Calculated properties

RbK₅Bi₂ [P3m1, trigonal] / r²SCAN+rVV10 / E(VB) − E(VB−1) 0.00 eV
InAl₃Te₄ [P6₃mc, hexagonal] / r²SCAN+rVV10 / shear modulus of elasticity 15.3 GPa / elastic modulus 38.0 GPa / Poisson's ratio 0.24 / ρ 4.54 g/cc / hydrostatic bulk modulus 21.8 GPa / elastic anisotropy index Aᵁ 1.9